First-principles data

HSE06 (relaxed in HSE06) + transition-state theory with r2SCAN prefactors gives interstitial H in amorphous Sn-Zn oxide (Sn:Zn = 1:2) (remark: a learned potential made the glass; the activation energy is too high, to judge by measurements on In-Ga-Zn oxides) a sample-to-sample standard deviation of the diffusion activation energy, charge +1, 100–400 °C of 0.07 eV.
HSE06 (relaxed in HSE06) + transition-state theory with r2SCAN prefactors gives V_O in low-density a-InGaZnO₄ (4.75 g/cm³) (remark: a learned potential made the glass; not checked against measurements) a sample-to-sample standard deviation of the diffusion activation energy, charge +2, 100–400 °C of 0.16 eV.